| formula | case | method | remark | transition level above valence band of amorphous In2O3 (+3/+2) [eV] |
|---|---|---|---|---|
| oxygen vacancy with incorporated hydrogen near the interface between amorphous HfO₂ and the amorphous In₂O₃ beneath it | d_int = 0.6 Å (in a-In₂O₃, from interface #1) | HISS | one site in one model; one charge is only metastable; the passivant doesn't stay bonded at the defect; includes a wider rearrangement of the stack; the same calculation in HSE06 missed its lab check | 4.31 |